DFT results

r2SCAN meta-GGA predicts that boron hopping between interstitial positions in RuO2 (space group No. 136) (at the highest-energy transition state for diffusion along [001], B coordinated by 4 O) (remark: run without spin, though r2SCAN would give the crystal moments) has a partial charge on boron from Bader analysis of 2.36 e and a B Bader volume of 1.3 Å³.
r2SCAN meta-GGA gives magnesium at the boron position neighboring hydrogen in an interstitial position in cubic BN (defect charge of -2) a B Bader charge (one atom, 1.6 Å from the defect center) of 2.12 e, a ⟨q_Bader⟩ over 3 N atoms at 1.8 Å from the defect centre of -2.24 e, a ⟨q_Bader⟩ over 2 B atoms at 2.0 Å from the defect centre of 2.20 e, a ⟨q_Bader⟩ over 3 N atoms at 2.4 Å from the defect centre of -2.20 e, a N Bader charge (one atom, 2.6 Å from the defect center) of -2.24 e and a B Bader charge (one atom, 2.7 Å from the defect center) of 2.20 e.
r2SCAN meta-GGA gives boron hopping between interstitial positions in AlTiN2 (space group No. 141) (on the way B takes a site of N and pushes that atom out, at the highest saddle for diffusion within the (001) plane, B next to 1 N) a partial charge on boron from Bader analysis of 0.11 e and a B Bader volume of 7.1 Å³.
r2SCAN meta-GGA gives an added B atom in a-TiSi (relaxation started from the biggest holes in the network, averaged over sites) (remark: a learned potential made the glass) a Bader effective charge of B at the easiest hop's saddle, positive for electron loss of -1.71 e, a B Bader volume in the transition state for the lowest-barrier migration hop of 13.4 Å³, a B magnetic moment at the saddle point of the easiest hop of 0 Bohr magnetons and a d_min(B–X), X = any atom, at the lowest-energy-barrier saddle point of 2.07 Å.
r2SCAN meta-GGA gives decohesion at a (10-10) layer of boron atoms substituting for nitrogen in TaN (space group No. 187) (WC-type structure, 2.95 B per nm² or 1 per 4 primitive cells of the plane, neutral cell, cut between atomic planes 1.70 Å apart, with N outermost on one side and Ta on the other, with B in the crystal before cleaving) (remark: r2SCAN probably overstates the clean faces' magnetism) a partial charge on boron from Bader analysis of -1.33 e, a minimum B-Ta distance of 2.229 Å and an elongation along the sheet normal of 0.06 Å.
r2SCAN meta-GGA predicts that boron hopping between interstitial positions in V (space group No. 229) (at the highest-energy saddle point for 3D diffusion, B coordinated by 8 V) (remark: run without spin, though r2SCAN would give the crystal moments) has a partial charge on boron from Bader analysis of -1.58 e and a B Bader volume of 11.5 Å³.
r2SCAN meta-GGA predicts that B substituted at the W position in non-crystalline Ni55W45 (site-averaged) (remark: a learned potential made the glass) has an atoms-in-molecules (AIM) charge on B of -0.70 e, a Bader volume of B of 10.0 Å³, a μ(B) of 0 Bohr magnetons and a nearest-neighbor distance of B of 2.13 Å.
r2SCAN meta-GGA predicts that an extra B atom in amorphous Cu50Ta50 (relaxed from the largest voids, mean over sites) (remark: a learned potential made the glass) has a Bader effective charge of B at the easiest hop's saddle, positive for electron loss of -0.98 e, a B Bader volume in the transition state for the lowest-barrier migration hop of 10.3 Å³, a B magnetic moment at the saddle point of the easiest hop of 0 Bohr magnetons and a d_min(B–X), X = any atom, at the lowest-energy-barrier saddle point of 2.03 Å.